First-principles data

La2NiPt4Ga3 (space group P-4m2)
functional: r2SCAN meta-GGA
product of resistivity and electron mean free path along the least favourable axis: 32.6 ×10⁻¹⁶ Ω m²

Hf6RuTe2 (space group P-62m)
functional: r2SCAN meta-GGA
product of resistivity and electron mean free path along the least favourable axis: 54.3 ×10⁻¹⁶ Ω m²

Y$_{5}$Ir$_{19}$Si$_{12}$ (space group #189)
functional: r2SCAN meta-GGA
product of resistivity and electron mean free path along the least favourable axis: 84.4 ×10⁻¹⁶ Ω m²

La4Sn2O (space group I4/mmm)
functional: r2SCAN meta-GGA
product of resistivity and electron mean free path along the least favourable axis: 42.3 ×10⁻¹⁶ Ω m²
current spin polarization: 39 %

BiMgPtO$_{6}$ (space group #102)
functional: r2SCAN meta-GGA
product of resistivity and electron mean free path along the least favourable axis: 456 ×10⁻¹⁶ Ω m²

SrPdAl$_{11}$ (space group #12)
functional: r2SCAN meta-GGA
product of resistivity and electron mean free path along the least favourable axis: 17.7 ×10⁻¹⁶ Ω m²

Y$_{11}$Rh$_{4}$Ga$_{9}$ (space group #65)
functional: r2SCAN meta-GGA
product of resistivity and electron mean free path along the least favourable axis: 64.2 ×10⁻¹⁶ Ω m²

HfAl$_{2}$Si (space group #63)
functional: r2SCAN meta-GGA
product of resistivity and electron mean free path along the least favourable axis: 30.6 ×10⁻¹⁶ Ω m²

Y4Bi3As (space group Cmmm)
functional: r2SCAN+rVV10
product of resistivity and electron mean free path along the least favourable axis: 89.5 ×10⁻¹⁶ Ω m²

Mg$_{5}$Ag$_{5}$Ga$_{2}$ (space group #12)
functional: r2SCAN meta-GGA
product of resistivity and electron mean free path along the least favourable axis: 17.1 ×10⁻¹⁶ Ω m²

La$_{2}$Ni$_{3}$GaSn$_{4}$ (space group #115)
functional: r2SCAN meta-GGA
product of resistivity and electron mean free path along the least favourable axis: 39.6 ×10⁻¹⁶ Ω m²

Cu$_{2}$Au$_{7}$Al$_{2}$ (space group #71)
functional: r2SCAN meta-GGA
product of resistivity and electron mean free path along the least favourable axis: 14.6 ×10⁻¹⁶ Ω m²

Sc$_{3}$Rh$_{2}$ (space group #123)
functional: r2SCAN meta-GGA
product of resistivity and electron mean free path along the least favourable axis: 30.2 ×10⁻¹⁶ Ω m²
current spin polarization: 28 %

Co$_{2}$IrSb$_{6}$ (space group #162)
functional: r2SCAN meta-GGA
product of resistivity and electron mean free path along the least favourable axis: 23.7 ×10⁻¹⁶ Ω m²

HfCoGe$_{2}$ (space group #129)
functional: r2SCAN meta-GGA
product of resistivity and electron mean free path along the least favourable axis: 21.2 ×10⁻¹⁶ Ω m²

Ca3IrGa2 (space group Pnma)
functional: r2SCAN meta-GGA
product of resistivity and electron mean free path along the least favourable axis: 70.9 ×10⁻¹⁶ Ω m²

MoPt$_{14}$Zn (space group #123)
functional: r2SCAN meta-GGA
product of resistivity and electron mean free path along the least favourable axis: 13.9 ×10⁻¹⁶ Ω m²

PtAg (space group #59)
functional: r2SCAN meta-GGA
product of resistivity and electron mean free path along the least favourable axis: 14.0 ×10⁻¹⁶ Ω m²

Mo3Al4Ge2 (space group C2)
functional: r2SCAN meta-GGA
product of resistivity and electron mean free path along the least favourable axis: 47.7 ×10⁻¹⁶ Ω m²

V$_{4}$P$_{3}$ (space group #12)
functional: r2SCAN meta-GGA
product of resistivity and electron mean free path along the least favourable axis: 33.3 ×10⁻¹⁶ Ω m²

Yb$_{2}$CuGe$_{6}$ (space group #12)
functional: r2SCAN meta-GGA
product of resistivity and electron mean free path along the least favourable axis: 39.8 ×10⁻¹⁶ Ω m²

SnIrS$_{3}$ (space group #11)
functional: r2SCAN+rVV10
product of resistivity and electron mean free path along the least favourable axis: 86.4 ×10⁻¹⁶ Ω m²

Hf$_{3}$ZrC$_{2}$Se$_{2}$ (space group #156)
functional: r2SCAN meta-GGA
product of resistivity and electron mean free path along the least favourable axis: 57.4 ×10⁻¹⁶ Ω m²

Pd7SnBi2As2 (space group I4/mmm)
functional: r2SCAN meta-GGA
product of resistivity and electron mean free path along the least favourable axis: 107 ×10⁻¹⁶ Ω m²